formula	space group	system	functional	remark	result
bare amorphous InGaZnO4 substrate	-	surface Ga atom (bonded to 4 O, and to I of the adsorbate; 1.8 Å below the adsorbate-free surface's top heavy atom) beside intact adsorbed SiH2I2, at a coverage of 0.86/nm²	PBEsol ΔSCF on r2SCAN+rVV10 geometries	its lab check passed, but had no case like this; one small patch, and a learned potential made the glass; at best metastable, as a reacted form is lower	binding energy offset of the gallium 2p3/2 photoemission peak from the substrate's own peak -0.13 eV
Sc-doped tetragonal (P42/nmc) ZrO2 with Sc on 6.25% of cation sites and compensating vacancies on 1.56% of O sites	-	lattice-matched to the polar phase's (111) plane under 0% biaxial strain, own minimum-energy orientation, cation disorder from a single Zr30Sc2O63 SQS	r2SCAN+rVV10	this method missed its lab check	direction-averaged clamped-strain static permittivity 44.4; out-of-plane static permittivity at fixed strain, fourfold axis about 55° from the film normal 43.6; smallest principal component of the clamped static dielectric tensor 19.4; intermediate principal static dielectric constant at constant strain 56.0; largest principal static dielectric constant at fixed strain 57.8
H + He system (two neutral atoms in free space)	-	stationary H atom bombarded by He at the stated lab energy, classical treatment, repulsive wall only, lowest state found	scalar-relativistic r2SCAN	not checked against measurements	nuclear stopping power per unit atomic number density at 497 eV 19.1 eV Å²; nuclear stopping power per unit atomic number density at 1491 eV 15.8 eV Å²
the reaction Si(CH3)3(N(CH3)2)* → Si(CH3)3* + N(CH3)2* on W(110)	-	-	r2SCAN+rVV10//rev-vdW-DF2	the same calculation in rev-vdW-DF2 missed its lab check; only an estimate, as no saddle converged	energy barrier for the surface reaction from the adsorbed initial state 0.54 eV; apparent activation barrier, referenced to the gas-phase reactant -0.84 eV
cubic Si	Fd-3m	(111) cleavage through a layer of interstitial H, Γ_H = 7.8 nm⁻² (1 per primitive 2D cell), cell charge q = 0, cleaved between atomic planes spaced by 2.36 Å	HSE06 on r2SCAN geometries	not checked against measurements; the guests' form in the crystal is probably only metastable	relaxed ΔW_sep per H atom (bulk-to-surface E_seg, negative if embrittling) -2.61 eV; relative change in relaxed work of separation with respect to the pure crystal -101.9 %; Griffith work of fracture after relaxation (both fracture surfaces together) -0.062 J/m2
w-AlN:B with B at 4.17% of cation sites	-	(0001) thin film under +3% biaxial strain, one quasirandom Al46B2N48 supercell	r2SCAN+rVV10	-	average Born effective charge of Al perpendicular to the c axis 2.54 e; average cc component of the Born effective charge tensor of Al 2.74 e; average Born effective charge of B perpendicular to the c axis 2.47 e; average cc component of the Born effective charge tensor of B 2.28 e; average Born effective charge of N perpendicular to the c axis -2.54 e; average cc component of the Born effective charge tensor of N -2.72 e
[Sb(OH)4]⁻ in aqueous solution	-	disphenoidal geometry, multiplicity 1	B3LYP-D4/C-PCM with no outer waters	-	bond length r(O-H) at the H bearing the most positive charge 0.971 Å; zero-point energy 130.6 kJ/mol; coordination number of the Sb center 4
Si(nPr)(OMe)3 adsorbed on Si0.5Ge0.5(100)-(2×1), with one H on each dimer atom	-	coverage 0.41 per nm², intact	r2SCAN+rVV10	not checked against measurements; one random arrangement of the alloy	energy of adsorption, negative when adsorption is favorable -0.50 eV
amorphous form of Ga2O3	-	O atom (bonded to 3 Ga; 2.79 Å from the defect) at interstitial H (charge -1; as a hydroxyl; nearest metals Ga at 2.4 Å, Ga at 2.6 Å, Ga at 2.7 Å, Ga at 2.8 Å and Ga at 2.9 Å)	HSE06 on r2SCAN geometries	such values missed their lab check; a learned potential made the glass; metals trap two of the electrons, and in HSE06 such forms are almost never as stable as charge +1; includes a lasting rearrangement of the glass	¹⁷O NMR quadrupolar coupling parameter C_Q 4.91 MHz
B1 MgO	-	oxygen-site vacancy neighboring boron at the magnesium position (V_O–B_Mg), charge +3, Cs symmetry, local vibrational mode: the 4th highest of 4	DFT (r2SCAN)	its lab check passed, but had no case like this	harmonic wavenumber 755 cm^-1; harmonic vibrational frequency with the defect's ¹¹B replaced by ¹⁰B 777 cm^-1
gas-phase DEA reaction e⁻ + NbS → Nb⁻ + S	-	-	PBE0-D3(BJ)//ωB97X-D3(BJ)	not checked against measurements; an atom's spin-orbit lowering may be too small	thermodynamic threshold energy at 0 K 4.78 eV
cubic Mo3Si	Pm-3n	free-standing (110) slab, 0.78 nm thick,, atomic layers: 9, termination: Si on both faces	PBEsol + non-self-consistent spin-orbit coupling on rescaled r2SCAN geometries	-	N(E_F) 0.569 states/(eV atom)